1. Cu₃V [Pm3̄m], on the lattice of VIr3: GGA-PBEsol average nearest-neighbor distance 2.683 Å, mean Cu-site bond distance (CN = 12) 2.683 Å
2. Al₃B₂Sb₅ [I4̄m2], -4.5% biaxial strain in the (001) plane: HSE06 hybrid DFT calculated lowest direct band-gap energy E_dir 0.819 eV, mean biaxial stress (tension positive) -6.523 GPa